* one Ir adatom at the A step of Au(111), the step with a square microfacet: GGA-PBEsol (remark: the same calculation in r2SCAN+rVV10 missed its lab check on metal adatoms; the adatom is metastable, as it's lower once it enters or rearranges the surface) E_ads(step foot) relative to the gas-phase atom (negative = exothermic) -5.646 eV
* α-cristobalite SiO2(101) surface with 4.9 single silanol groups per nm², O atom (in C12H14O3Y; bonded to O and C; one of 2 alike) of the adsorbed product of the step O-Y(MeCp)2* + O3 → O-Y(MeCp)(MeCpO3)* (earlier: Y(MeCp)3 binds at O-H and loses MeCp as MeCpH), at a coverage of 0.61/nm²: r²SCAN ΔSCF on r²SCAN+rVV10 geometries (remark: not checked against measurements; the product may have lower forms) O 1s initial-state shift vs O bound to O in gaseous O3 -1.16 eV